{"compound": "BaAuF6", "space_group": "P-1, No. 2", "method": "r2SCAN", "mean spins with what they induce (Au) [μB]": 1}
{"compound": "RbAs2S4", "space_group": "P-1, No. 2", "method": "r²SCAN+SOC", "valence spin splitting [meV]": 0.00, "valence spin splitting coefficient α [eV Å]": 0.00, "conduction spin splitting [meV]": 0.00, "conduction spin splitting coefficient α [eV Å]": 0.00}
{"compound": "C18H6Ca3O12", "space_group": "R-3, No. 148", "method": "r²SCAN+rVV10", "electrons per atom (filled shells, H 1s)": 0.7, "band centre from the valence band top (filled shells, H 1s) [eV]": -5.05, "electrons per atom (filled shells, C 2p)": 2.5, "band centre from the valence band top (filled shells, C 2p) [eV]": -4.45, "electrons per atom (filled shells, O 2p)": 4.8, "band centre from the valence band top (filled shells, O 2p) [eV]": -2.64}
{"compound": "γ-brass Fe2Zn11", "method": "r2SCAN", "plasma frequency [eV]": 3.70, "rms Fermi velocity [×10⁵ m/s]": 4.11, "resistivity times mean free path [×10⁻¹⁶ Ω m²]": 28.0, "spin polarisation of current [%]": 86}
{"compound": "Fe6GeB2", "space_group": "Immm, No. 71", "method": "r2SCAN", "log moment slope with log volume": 0.85, "hydrostatic bulk modulus [GPa]": 181}
{"compound": "CuBrCl", "space_group": "Cm, No. 8", "method": "r²SCAN+rVV10", "energy above hull [meV/atom]": 3, "cohesive energy [eV/atom]": 2.92, "density [g/cm³]": 4.29}
{"compound": "CaYO2(O2)", "space_group": "Cm, No. 8", "method": "r2SCAN", "elastic constant (C11) [GPa]": 181, "elastic constant (C12) [GPa]": 97.6, "elastic constant (C13) [GPa]": 51.4, "elastic constant (C22) [GPa]": 150, "elastic constant (C23) [GPa]": 43.8, "elastic constant (C33) [GPa]": 114}
{"compound": "tetragonal BiCoO3", "space_group": "P4mm, No. 99", "method": "r²SCAN+U", "mean Bader basin volume (Bi) [Å³]": 18.8, "mean Bader basin volume (Co) [Å³]": 8.8, "mean Bader basin volume (O) [Å³]": 12.8}
{"compound": "CsSnVBr6", "space_group": "P312, No. 149", "method": "r²SCAN+U+rVV10", "field gradient Vzz (Cs) [×10²¹ V/m²]": -6.19, "field gradient's asymmetry (Cs)": 0.00, "quadrupole coupling size (Cs) [MHz]": 0.513, "highest NQR line (Cs) [MHz]": 0.110, "field gradient Vzz (Sn) [×10²¹ V/m²]": 1.57, "field gradient's asymmetry (Sn)": 0.00}
{"compound": "TiTaCrRh", "space_group": "P4mm, No. 99", "method": "r2SCAN", "absorption of a small sphere in water (400 to 700 nm) [μm²/μm³]": 11, "absorption of a small sphere in water (700 to 1350 nm) [μm²/μm³]": 3.6}
{"compound": "Sn5Sb", "space_group": "P6/mmm, No. 191", "method": "r2SCAN", "nearest neighbours (Sn–Sb) [Å]": 3.06, "nearest neighbours (Sn–Sn) [Å]": 3.06}
{"compound": "V6ZnGa", "space_group": "Amm2", "method": "r2SCAN", "electrons per atom (filled shells, Ga 4p)": 2.9, "band centre from the Fermi level (filled shells, Ga 4p) [eV]": -2.79}
{"compound": "Au2ZnGa", "space_group": "C2/c, No. 15", "method": "r2SCAN", "volume [Å³ per atom]": 17.6}
{"compound": "TlCr3O8", "space_group": "C2/m", "method": "r²SCAN+U", "electron density of states mass [m_e]": 8.0, "effective density of conduction states at 300 K [per cm³]": 5.7e+20, "distance to the next conduction band of its spin [eV]": 0.04, "hole mass [m_e]": 7.0, "hole density of states mass [m_e]": 7.7, "effective density of valence states at 300 K [per cm³]": 5.4e+20}
{"compound": "Sr5Ca3Co6Fe2O24", "space_group": "P1, No. 1", "method": "r²SCAN+U", "states at the Fermi level per eV per atom of its element (Sr 4d)": 0.003, "states at the Fermi level per eV per atom of its element (Ca 3d)": 0.004, "states at the Fermi level per eV per atom of its element (Co 3d)": 0.10, "states at the Fermi level per eV per atom of its element (Fe 3d)": 0.12, "states at the Fermi level per eV per atom of its element (O 2p)": 0.13}
{"compound": "YNi4B2", "space_group": "P4_2/mnm, No. 136", "method": "r2SCAN", "states at the Fermi level per eV per atom of its element (Y 4d)": 0.35, "states at the Fermi level per eV per atom of its element (Ni 3d)": 0.50, "states at the Fermi level per eV per atom of its element (B 2p)": 0.29}
{"compound": "W3MoTe6Se2", "space_group": "P3m1, No. 156", "method": "r²SCAN+rVV10", "volume [Å³ per atom]": 24.3}
{"compound": "LuIrH3", "space_group": "Cmcm, No. 63", "method": "r2SCAN", "field gradient Vzz (Lu) [×10²¹ V/m²]": 7.54, "field gradient's asymmetry (Lu)": 0.62, "quadrupole coupling size (Lu) [MHz]": 636, "highest NQR line (Lu) [MHz]": 131}
{"compound": "MgRu2O8", "space_group": "P1", "method": "r²SCAN+rVV10", "electrons per atom (filled shells, Ru 4d)": 5.2, "band centre from the valence band top (filled shells, Ru 4d) [eV]": -6.75, "electrons per atom (filled shells, O 2p)": 4.7, "band centre from the valence band top (filled shells, O 2p) [eV]": -4.07}
{"compound": "LaAsSe", "space_group": "Cmce, No. 64", "method": "r²SCAN+rVV10", "states at the Fermi level [per eV per atom]": 0.001}
{"compound": "Hf4In2BN", "space_group": "P-3m1, No. 164", "method": "r2SCAN", "resistivity times mean free path along worst axis [×10⁻¹⁶ Ω m²]": 43.9}
{"compound": "YPd4In6", "space_group": "I-42m, No. 121", "method": "r2SCAN", "volume [Å³ per atom]": 21.9}
{"compound": "C13H12O3", "space_group": "P2_1, No. 4", "method": "r²SCAN+rVV10", "mean Bader charge (C) [e]": 0.17, "mean Bader charge (H) [e]": 0.11, "mean Bader charge (O) [e]": -1.18}
{"compound": "SrMn7N10", "space_group": "Pc", "method": "r2SCAN", "mean Bader charge (Sr) [e]": 1.64, "mean Bader charge (Mn) [e]": 1.55, "mean Bader charge (N) [e]": -1.25}